Simulation summary

compound  symmetry  system  functional  remark  result
Hf(NEtMe)4 adsorbed on bare TiN(100)  -  associative (non-dissociative) adsorption at 0.56 nm⁻²  r2SCAN+rVV10  -  adsorption-induced deformation energy of the surface 0.63 eV; adsorbate deformation energy 2.18 eV; adsorbate-surface interaction energy relative to the deformed fragments -5.61 eV; nonlocal dispersion component of E_ads -1.46 eV
amorphous ternary oxide containing gallium and zinc in a mole ratio of 5 to 1  -  O atom (bonded to 2 Ga and 1 Zn; 3.34 Å from the defect) at interstitial H (charge +1; as a hydroxyl; nearest metals Ga at 2.3 Å, Ga at 2.4 Å, Ga at 2.5 Å, Ga at 2.5 Å and Ga at 3.1 Å)  HSE06 on r2SCAN geometries  such values missed their lab check; a learned potential made the glass  ¹⁷O quadrupole coupling constant (C_Q) 5.41 MHz
glassy InGaZnO4  -  In atom (bonded to 5 O and 1 H; to 6 O without the defect; 2.34 Å from the defect) at an O vacancy holding one H (charge +1; as H on metal; the missing O was bonded to 3 In and 1 Zn; nearest metals Zn at 1.8 Å, In at 2.2 Å, In at 2.3 Å, In at 2.5 Å and Zn at 3.0 Å)  r2SCAN  not checked against measurements; a learned potential made the glass; without the cell's charged background, about 0.2 eV higher per unit of positive charge; with the core hole its sign may differ  initial-state chemical shift of the In 1s binding energy from its mean in the defect-free film 0.45 eV; initial-state In 1s core-level binding energy shift relative to the same atom in the defect-free structure 0.49 eV
amorphous indium gallium zinc oxide with an atomic ratio of In:Ga:Zn = 3:1:2  -  In atom (bonded to 6 O; 3.84 Å from the defect) at an O vacancy holding one H (charge +1; as H on metal; the missing O was bonded to 2 In and 2 Zn; nearest metals Zn at 1.9 Å, In at 2.1 Å, In at 2.9 Å, Zn at 3.1 Å and Ga at 3.1 Å)  LAK on r2SCAN geometries  such values missed their lab check, which had only other elements; a learned potential made the glass  C_Q (e²qQ/h) of ¹¹⁵In -213 MHz
the reaction Ru(C2H5)* + O* → Ru(CH3CH)* + OH* on Ru(10-15)  -  -  harmonic transition-state theory on r2SCAN+rVV10//rev-vdW-DF2  the same calculation in rev-vdW-DF2 missed its lab check on barriers  log10 of the forward rate coefficient in s⁻¹ per surface site at 200 °C, for unit coverages of the reactants 0.5; log10 of the forward rate coefficient in s⁻¹ per surface site at 300 °C, for unit coverages of the reactants 2.6; log10 of the forward rate coefficient in s⁻¹ per surface site at 400 °C, for unit coverages of the reactants 4.1; common logarithm of the rate constant of the back reaction in s⁻¹ per site, at 300 °C and unit coverages 3.7
(100) face of β-ZrF4  -  reaction Zr* + 4 F* + 2 THF(g) → Zr vacancy + ZrF4(THF)2(g) at a top Zr atom (originally bonded to 6 F), surface unit cell of 1.54 nm²  rev-vdW-DF2//r2SCAN+rVV10  not checked against measurements  overall reaction energy per removed atom 0.91 eV
I-covered Al3Ti(110) surface with Al termination (atomic I adlayer)  -  1.4 nm² surface supercell  r2SCAN+rVV10//rev-vdW-DF2  not checked against measurements; the surface itself rearranges  E_form per adsorbate (mean, 8.6 nm⁻², I2(g) reference) -1.28 eV
antipolar o-Hf0.5Zr0.5O2 (Pbca) with 18.8% Sb cation substitution compensated by 4.69% vacancies on the O sublattice  -  cell and ions relaxed to zero stress, single Hf13Zr13Sb6O61 SQS cell  r2SCAN+rVV10  not checked against measurements; the antipolar phase is strongly distorted  relative energy with respect to the ferroelectric Pca2_1 phase 13.1 meV per formula unit
molybdenum–tungsten neutral-atom pair in isolation  -  collision treated classically, repulsive wall only, lowest state found, as a function of relative translational energy  scalar-relativistic r2SCAN  not checked against measurements  MTCS at 100 eV 4.63 Å²; MTCS at 300 eV 3.18 Å²; MTCS at 1000 eV 1.91 Å²; MTCS at 3000 eV 1.07 Å²
hydroxylated α-Al2O3(0001) with a bridging OH density of 15.3 nm⁻²  -  band of the bend of OH bonded to two Al (mixed with the bend of OH bonded to two Al and Hf; the 2nd highest in wavenumber of 4 such; 2 modes per cell) at the reacting site after the step O-H* + O-HfCl3* → (O)2HfCl2* + HCl (earlier: HfCl4 binds at O-H and loses Cl as HCl), 1.4 nm² supercell  r2SCAN+rVV10  such values missed their lab check in r2SCAN+rVV10; the product may have lower forms  intensity-weighted mean harmonic frequency 934 cm^-1; harmonic wavenumber ν̃ of the deuterated analogue (D instead of H) 721 cm^-1
ZrO2, polar orthorhombic Pca21 structure, O sublattice 3.12% vacant with no charge compensation  -  unclamped Zr32O62 supercell, homogeneous polarization inversion via centrosymmetric Pbcm, O shifting across the cation planes  r2SCAN+rVV10  -  volume per cation at the transition state 32.66 Å^3; computed band gap (at the transition state) 1.9 eV
aqueous [CeBr(H2O)8]²⁺  -  tricapped trigonal prismatic, doublet  ωB97M-V/SMD//B3LYP-D4 with no outer waters  -  q_IAO(Ce) 1.41 e; IAO charge q(Br) of the ligand atom -0.68 e; mean IAO charge of the aqua ligands 0.16 e; max q_IAO(H) 0.428 e; Nα − Nβ on Ce 1.01
m-HfO2  -  Fe_{Hf}, charge +2, spin 3, about C1 symmetry, nucleus: O with 1 Fe at 1.85 Å and 2 Hf at 2.10 Å, 1.85 Å from the atom with the most spin  HSE06  a lower, rearranged state exists  Fermi contact hyperfine coupling a_iso of ¹⁷O -2.31 MHz; ¹⁷O anisotropic HFCC A_aniso (A∥ = A_iso + 2A_aniso) 3.31 MHz; ¹⁷O quadrupole coupling constant -5.61 MHz; quadrupolar asymmetry parameter ηQ 0.15; Voronoi spin population of the atom -0.013 electrons; s-projected spin magnetization within the atom's PAW sphere 0.001 electrons
cubic TiC  Fm-3m  H trapped at a vacancy of C  r2SCAN  not checked against measurements  base-10 logarithm of the number of vacancies per host atom needed to bind half of the hydrogen atoms at 100 °C -27.7; base-10 logarithm of the number of vacancies per host atom needed to bind half of the hydrogen atoms at 400 °C -15.3; base-10 logarithm of the number of vacancies per host atom needed to bind half of the hydrogen atoms at 800 °C -9.6
F on O's site in amorphous In-Zn oxide (In:Zn = 2:1)  -  at an O site originally bonded to Zn at 2.07 Å, Zn at 2.10 Å, In at 2.17 Å, In at 2.32 Å  HISS  a learned potential made the glass; not checked against measurements; one site in one model; includes a lasting rearrangement of the glass  (+1/−1) charge transition level below the CBM -1.24 eV
adsorbate-free Al(111)  -  reaction MoCl4* → MoCl3* + Cl* (further dissociation; following MoCl5 → MoCl4* + Cl*; the grafted Mo is bonded to four Al of the surface), surface cell area 1.10 nm²  RPBE//r2SCAN+rVV10  not checked against measurements; other bonds change too  net energy change on reaction, ΔE 0.37 eV
gas-phase AlH(CH3)2 + Si2H6 ligand-exchange product complex before dissociation into AlH2(CH3) and CH3SiH2SiH3  -  S = 0  PW6B95-D3(BJ)//ωB97X-D3(BJ)  not checked against measurements  H − H(separated reactants) at 298 K -28.1 kJ mol⁻¹
Si  -  Fe_{Si}, net charge -1, spin state S = 5/2, defect symmetry ~Td  DD-PBE0 on HSE06 geometries  -  total spin population on the Fe atoms 3.59 electrons; total spin population on the Si atoms 1.41 electrons
Zn single atom + V_S(top) in free-standing 1T-HfS2 monolayer  -  at the top of the penetration barrier  r2SCAN+rVV10  -  deformation energy of the sheet 0.92 eV
glassy Ga2O3  -  O atom (bonded to 3 Ga at 1.87 to 2.02 Å), sample 1, generated by quenching, no defect introduced  r2SCAN with semicore states  such values missed their lab check; a learned potential made the glass  ¹⁷O quadrupole coupling constant (C_Q) 4.35 MHz
a shorted capacitor of tetragonal (P4mm) BaTiO3 (001) between RuO2-ended SrRuO3(001) electrodes  -  17 cation planes thick, ending in BaO, cubic perovskite SrRuO3 strained to fit the film, abrupt single-domain model, with Pb in place of all the outermost cations at its top interface, polarized away from the top interface  r2SCAN+rVV10  not checked against measurements; a band edge is near the Fermi level in r2SCAN+rVV10, so carriers may spill into the film  out-of-plane electric field in the film (negative when opposite to the polarization) -2.1 MV/cm
bixbyite Dy2O3  -  F_{i}  HSE06  a lower state may be missing; the host's gap may be too narrow; this method missed its lab check; 4f levels left out  (0/−1) charge transition level above the VBM 0.51 eV; (0/−1) charge transition level below the CBM 4.96 eV
zinc-blende GaAs  F-43m  vacancy of As next to a vacancy of Ga, charge +1, spin 1/2, about Cs symmetry  PBEsol on HSE06 geometries  sensitive to the k-mesh  total spin population on the As atoms 0.82 electrons; total spin population on the Ga atoms 0.17 electrons
GaN  -  Ni_{i}, M_tot = 2 μ_B at q = +2, M_tot = 1 μ_B at q = +1  HSE06  such energies were too low in their lab check  photon energy of vertical emission on electron capture at charge +2, if radiative 1.06 eV; vertical photoionization energy for electron emission from charge state +1 2.93 eV; vertical photoluminescence energy for hole capture at charge +1 0.28 eV; vertical absorption energy for exciting a valence band electron to the defect at charge +2 2.15 eV
interstitial H near the interface of nitrided SiO2 on 4H-SiC(11-20)  -  6.8 Å into the 4H-SiC from interface 2, bonded to 1 C at charge +1, bonded to 4 Si at charge -1  TASK  one site in one model; a metastable level in HSE06; the same calculation in HSE06 missed its lab check  (+1/0) charge transition level above the VBM of 4H-SiC 2.22 eV; (0/-1) charge transition level above the VBM of 4H-SiC 0.74 eV
the gas-phase dissociation SeCl(OiPr)⁺ → SeCl⁺ + OiPr  -  -  ωB97M-V//ωB97X-D3(BJ)  not checked against measurements; the ion is at best metastable  D(0 K) 3.25 eV
amorphous In-Ga-Zn oxide (In:Ga:Zn = 4:2:3)  -  O atom (bonded to 3 In; 3.03 Å from the defect) at interstitial H (charge -1; as H on metal; nearest metals Zn at 1.6 Å, In at 2.1 Å, In at 2.9 Å, In at 3.0 Å and In at 3.1 Å)  r2SCAN  not checked against measurements; a learned potential made the glass; usually not the lowest form at this charge; without the cell's charged background, about 0.2 eV higher per unit of positive charge; with the core hole its sign may differ  initial-state chemical shift of the O 1s binding energy from its mean in the defect-free film -0.59 eV; initial-state O 1s core-level binding energy shift relative to the same atom in the defect-free structure -0.14 eV
InTaS2  P63/mmc  r2SCAN structure  HSE06  without dispersion, so weakly bound layers or chains may lie too far apart  ρ₀λ product along a (constant mean free path approximation) 18.3 ×10⁻¹⁶ Ω m²; ρ₀λ product along c (constant mean free path approximation) 37.3 ×10⁻¹⁶ Ω m²; ratio λ/⟨σ⟩ of mean free path to direction-averaged conductivity (constant λ) 22.0 ×10⁻¹⁶ Ω m²
gas-phase dissociative ionization e⁻ + SiMe2(OSiMe3) → SiMe(OSiMe3)⁺ + CH3 + 2 e⁻  -  -  ωB97M-V//ωB97X-D3(BJ)  not checked against measurements  0 K thermochemical threshold energy 9.74 eV
one Br atom replacing one Si atom 2.7 Å under the Si-terminated (011) face of IrSi  -  axes chosen so that b < a < c  r2SCAN+rVV10 on rescaled rev-vdW-DF2 geometries  the same calculation in rev-vdW-DF2 missed its lab check on pure metals; a whole plane shifted sideways, so it may depend on the slab's size  energy to replace one silicon atom with bromine, referred to gaseous HBr less half a molecule of H2 and to solid silicon 4.90 eV
an O vacancy in amorphous In-Ga-Zn oxide (In:Ga:Zn = 1:3:2)  -  168-atom sample no. 5  r2SCAN + transition-state theory  a learned potential made the glass; not checked against measurements  log10 of the defect diffusion coefficient in cm²/s for charge state +2 at 100 °C -22.1; log10 of the defect diffusion coefficient in cm²/s for charge state +2 at 200 °C -17.6; log10 of the defect diffusion coefficient in cm²/s for charge state +2 at 300 °C -14.7; log10 of the defect diffusion coefficient in cm²/s for charge state +2 at 400 °C -12.6
nitrogen–germanium neutral-atom pair in isolation  -  lowest electronic state found, head-on collision, vs. center-of-mass energy  scalar-relativistic PBE0  not checked against measurements  turning-point distance for a collision energy of 1000 eV 0.3837 Å; turning-point distance for a collision energy of 3000 eV 0.2391 Å